amorphous oxide with a metal composition of In:Ga:Zn = 2:1:1, defectless / HSE06 ΔSCF on r²SCAN geometries (remark: such values missed their lab check; a learned potential made the glass) / Δ⟨BE(O 1s) − BE(Ga 2p)⟩ vs. crystalline β-Ga2O3, average over 8 quenched samples -0.36 eV / Δ⟨EB(O 1s) − EB(Ga 2p)⟩ relative to crystalline β-Ga2O3, minimum of 8 quenched samples -0.44 eV / change in the mean O 1s − Ga 2p binding-energy difference relative to crystalline β-Ga2O3, highest of 8 quenched samples -0.25 eV / 1-sigma scatter of the change in the average XPS binding energy difference O 1s − Ga 2p (8 quenched samples) 0.08 eV / ΔΔE_B(O 1s − In 3d), atom-averaged, relative to crystalline In2O3, mean over 8 quenched samples 0.01 eV / Δ⟨BE(O 1s) − BE(In 3d)⟩ vs crystalline In2O3, min over 8 quenched samples -0.05 eV